Computed values

rev-vdW-DF2 run on reaction Ru(chd)* + O* → Ru* + cyclo[CH(O)CH2CH2CHCHCH]* on Ru(10-11), chd: 1,3-cyclohexadiene (remark: the saddle is only one stage's, and another may be higher; DFT didn't follow the whole path) finished: Ru-C distance in the transition state (breaking bond) = 3.96 Å, C-O distance in the transition state (forming bond) = 1.46 Å, magnitude of the transition state's imaginary frequency (rigid slab) = 41 cm-1, net Bader charge on the adsorbate in the transition state = -0.94 e, zero-point correction to the forward barrier = 0.02 eV